Computed values

K$_4$CuO$_2$I$_2$ [Ibam, no. 72]; r2SCAN; largest atomic moment: 0.59 μB; magnetisation: 0.00 T; lead of parallel spins over the best other order: -8 meV per magnetic atom
MnRhO3 [R3]; HSE06; largest atomic moment: 4.05 μB; magnetisation: 0.91 T; lead of parallel spins over the best other order: 0.0 meV per magnetic atom
CrMoO$_4$ [Pnc2, no. 30]; r2SCAN+U; largest atomic moment: 2.44 μB; magnetisation: 0.74 T; lead of parallel spins over the best other order: 20 meV per magnetic atom
Na$_2$Al$_2$Ti$_3$O$_9$ [P$\bar{3}$m1, no. 164]; r2SCAN; largest atomic moment: 0.45 μB; magnetisation: 0.12 T; lead of parallel spins over the best other order: 0.0 meV per magnetic atom
RbCrO2 [I-42d]; r2SCAN+U; largest atomic moment: 2.39 μB; magnetisation: 0.53 T; size of the spin polarisation at Fermi level: 100 %; lead of parallel spins over the best other order: 20 meV per magnetic atom
ReCoOsIr$_5$ [P4/nmm, no. 129]; r2SCAN; largest atomic moment: 2.05 μB; lead of parallel spins over the best other order: -2 meV per magnetic atom
Cs$_3$FeSe$_3$ [C2/m, no. 12]; r2SCAN+rVV10; largest atomic moment: 3.56 μB; magnetisation: 0.00 T; lead of parallel spins over the best other order: -152 meV per magnetic atom
U$_2$Os$_4$Ir$_2$B [I4/mmm, no. 139]; r2SCAN; largest atomic moment: 0.87 μB; magnetisation: 0.09 T; size of the spin polarisation at Fermi level: 63 %; lead of parallel spins over the best other order: 4 meV per magnetic atom
Gd$_4$Ni$_4$Si$_7$ [Cmcm, no. 63]; r2SCAN (remark: the magnetic order is undecided); largest atomic moment: 7.10 μB; magnetisation: 0.00 T; size of the spin polarisation at Fermi level: 0.0 %; lead of parallel spins over the best other order: -6 meV per magnetic atom
Cs$_2$MnSe$_4$ [I$\bar{4}$2d, no. 122]; r2SCAN; largest atomic moment: 4.19 μB; magnetisation: 0.00 T; lead of parallel spins over the best other order: -34 meV per magnetic atom
Mn$_6$ZnSiC$_2$ [Fm$\bar{3}$m, no. 225]; r2SCAN; largest atomic moment: 2.92 μB; magnetisation: 0.00 T; size of the spin polarisation at Fermi level: 0.0 %; lead of parallel spins over the best other order: -45.6 meV per magnetic atom
FePd2Au [I4/mmm]; r2SCAN; largest atomic moment: 3.52 μB; magnetisation: 0.77 T; size of the spin polarisation at Fermi level: 37 %; lead of parallel spins over the best other order: 103 meV per magnetic atom